Simulation summary

Crystal, Space group, Case, Theory, Result
monoclinic BIn, "C2/m, #12", -, r²SCAN, total magnetic moment per atom 0.00 μ_B/atom
hexagonal CsSe₃Ta, "P6₃/mmc, #194", -, HSEsol, ρ 6.20 g/cm3; formation energy ΔE_cp relative to the most competing phases 25 meV per atom
orthorhombic AlHTe, "Pnnm, #58", -, r²SCAN+rVV10, ρ 3.78 g/cm3; formation energy ΔE_cp relative to the most competing phases 34 meV per atom; E_coh per atom 3.16 eV/atom
triclinic ordered Na₀.₅Li₀.₅LuN₄O₁₂, "P1, #1", -, HSEsol, E_form -1.02 eV/atom
YSc3O6, P21/m, -, r²SCAN, E_form -3.82 eV/atom
cubic BaO₃Tc, "Pm-3m, #221", "u: 3.0, double counting: following, bands: r2scan, kelvin: 600", r²SCAN+DMFT at 600 K with U = 3 eV, magnetic-ion contribution to the states at the poorer edge of the DMFT gap (0 if there is no gap or a wide band sets it) 74 %
(0 0 1) tetragonal FeMn₂Ru surface, "P4/mmm, #123", -, r²SCAN, surface energy σ 2.36 J m-2
RuV2O6, P-1, -, r²SCAN+U, E_form -2.07 eV/atom
hexagonal B₂Co₂MnY, "P6/mmm, #191", -, r²SCAN, ρ 7.00 g/cm3; formation energy ΔE_cp relative to the most competing phases 120 meV per atom; E_coh per atom 5.21 eV/atom; electronic DOS g(E_F) 0.35 per eV per atom
(0001) trigonal BeMn₆Nb₄Ni surface, "P-3m1, #164", NSP calculation, PBEsol, surface energy σ 3.26 J m-2
monoclinic CMg₂N₂O, "C2/c, #15", -, r²SCAN+rVV10, ρ 2.55 g/cm3; formation energy ΔE_cp relative to the most competing phases 324 meV per atom; E_coh per atom 5.18 eV/atom
orthorhombic BTa₃, "Pmmm, #47", -, r²SCAN, E_form -0.44 eV/atom